Computed values

HoNiC₂ [Amm2] by DFT (PBE) => D_calc 8.53 g/cc, energy relative to the most stable decomposition products -33 meV/atom, total DOS at the Fermi energy 0.29 per eV per atom
gadolinium disulfide (GdS₂) [P2₁/c] by r2SCAN meta-GGA => D_calc 5.91 g/cc, energy relative to the most stable decomposition products 5 meV/atom, cohesive energy 5.29 eV atom⁻¹; vs expt.: GdS2 (phase not stated): density = 5.98 g/cm³ (x-ray)
KAgCu₂Te₂ [C2/m] by r2SCAN+rVV10 => D_calc 6.07 g/cc, cohesive energy 3.30 eV atom⁻¹
AgScHf2O6 [C2/m] by r2SCAN meta-GGA => D_calc 6.21 g/cc, energy relative to the most stable decomposition products 188 meV/atom, cohesive energy 6.76 eV atom⁻¹